fcc Rh, start: r²SCAN by G0W0@r²SCAN -> τ_e at 2 eV (G₀W₀) 3.4 fs, mean free path for inelastic scattering of 2 eV electrons at the G0W0 level 4.8 nm, quasihole lifetime at 2 eV from one-shot GW 2.9 fs, hole IMFP at 2 eV (G0W0) 1.7 nm, mean free path for inelastic scattering of 5 eV electrons at the G0W0 level 2.4 nm
CaNiBN [No. 129], start: r²SCAN by G0W0@r²SCAN -> τ_e at 2 eV (G₀W₀) 4.8 fs, mean free path for inelastic scattering of 2 eV electrons at the G0W0 level 2.9 nm, quasihole lifetime at 2 eV from one-shot GW 8.0 fs, hole IMFP at 2 eV (G0W0) 1.3 nm, mean free path for inelastic scattering of 5 eV electrons at the G0W0 level 1.1 nm